Simulation summary

We ran r2SCAN meta-GGA on TiSiC2 (R3m, no. 160) (at 1.5 GPa) and found that its volume is 12 Å³/atom.
We ran HSE06+D3(BJ) on HfSnS2Te2 (P3m1) and found that its bulk modulus is 38 GPa.
When 3R-WS2 (R3m) is calculated with HSE06+D3, the lattice constant a is 3.144 Å, the lattice constant c is 18.92 Å, the density is 7.623 g/cm³, the mean distance to the nearest neighbour is 2.391 Å, the shortest distance from S to its first shell of neighbours is 2.391 Å and the longest distance from S to its first shell of neighbours is 2.391 Å. Experimentally, WS2 (R3m) has a = 3.149, c = 18.434 Å (3R) and a density of 7.73 g/cm³ (3R).
We ran HSE06 hybrid DFT on Ti3CuZn2 (P4/mmm) (remark: doubtful) and found that its magnetic moment is 0.4 μB/atom.